r2SCAN+D4 predicts that a (11-20)-oriented surface of GaBNP (P3m1, trigonal) (film thickness 4.8 Å) (remark: doubtful: it includes the strain energy of another functional's geometry) has a surface energy of 1.40 J m⁻².
r2SCAN gives RbFeS2O8 (P-3) (remark: not the ground state) an a-axis lattice constant of 4.877 Å and a cell parameter along the c axis of 8.304 Å.